TaB2 (tantalum diboride) (P6/mmm, hexagonal), V_Ta–F complex / PBEsol on rescaled r2SCAN geometries (remark: not checked against measurements; the real crystal is probably full of vacancies, unlike this ideal one) / log₁₀ cv for 50% F trapping at 100 °C (cv in vacancies per host atom) -52.9 / log₁₀ cv for 50% F trapping at 400 °C (cv in vacancies per host atom) -29.7 / log₁₀ cv for 50% F trapping at 800 °C (cv in vacancies per host atom) -19.0
HfC (hafnium carbide) (Fm-3m, cubic), V_C–F complex / PBEsol on rescaled r2SCAN geometries (remark: not checked against measurements) / log₁₀ cv for 50% F trapping at 100 °C (cv in vacancies per host atom) -60.4 / log₁₀ cv for 50% F trapping at 400 °C (cv in vacancies per host atom) -33.1 / log₁₀ cv for 50% F trapping at 800 °C (cv in vacancies per host atom) -20.4
Ti2AlN (P63/mmc), F trapped at a vacancy of Ti / r2SCAN+rVV10 on rescaled r2SCAN geometries (remark: not checked against measurements) / log₁₀ cv for 50% F trapping at 100 °C (cv in vacancies per host atom) -14.0 / log₁₀ cv for 50% F trapping at 400 °C (cv in vacancies per host atom) -8.0 / log₁₀ cv for 50% F trapping at 800 °C (cv in vacancies per host atom) -5.2